According to r2SCAN molecular dynamics, one impact of a neutral 25 eV Xe atom on 1L-MoS₂ (incident along the normal, aimed at a point 0.1 Å from the highest Mo atom, on a line that passes 1.77 Å from S at the top and 1.80 Å from S at the top, slab at 0 K, at the moment of the greatest force on the projectile) (remark: one trajectory, not a mean) has a force on the projectile of 16.7 eV/Å, a distance from the projectile to the nearest S atom of 2.35 Å, a depth of the projectile (below the host's highest atom, negative above it) of -1.17 Å and a kinetic energy of the projectile of 12.15 eV.

According to r2SCAN molecular dynamics, one impact of a neutral 25 eV Ar atom on fluorinated monoclinic HfO2(-111), with 18.3 F per nm², after adding 3.1 HF per nm² (perpendicular incidence, path 1.60 Å from one F lying 2.5 Å below the top and 0.76 Å from a second F lying 3.6 Å below the top, slab temperature 0 K, at the time of largest force on the projectile) (remark: one trajectory, not a mean) has a force on the projectile of 22.8 eV/Å, a distance from the projectile to the nearest F atom of 1.63 Å and a depth of the projectile (below the host's highest atom, negative above it) of 2.41 Å.

According to r2SCAN molecular dynamics, one impact of a neutral 50 eV Ar atom on chlorine-terminated Si₀.₅Ge₀.₅ (100) in the 2×1 reconstruction with singly capped dimer atoms (incidence normal to the surface, impact site 0.1 Å from the uppermost Si atom, passing 0.64 Å from Cl sitting 1.9 Å above the top and 0.10 Å from Si sitting at the top, target at 0 K, taken at the strongest force on the projectile) (remark: one trajectory, not a mean) has a force on the projectile of 54.5 eV/Å, a distance from the projectile to the nearest Cl atom of 1.44 Å and a kinetic energy of the projectile of 23.32 eV.

At the r2SCAN molecular dynamics level, one impact of a neutral 35 eV Ar atom on GaN(0001) with three Cl for every four top Ga atoms (incident along the surface normal, impact point 0.1 Å from the centre of the widest gap among the topmost atoms, path 0.89 Å from Ga at 0.1 Å below the top and 0.96 Å from N at 0.7 Å below the top, substrate at 0 K, snapshot at maximum force on the projectile) (remark: one trajectory, not a mean) shows a force on the projectile of 45.4 eV/Å, a distance from the projectile to the nearest Ga atom of 1.54 Å, a depth of the projectile (below the host's highest atom, negative above it) of -0.91 Å and a kinetic energy of the projectile of 14.05 eV.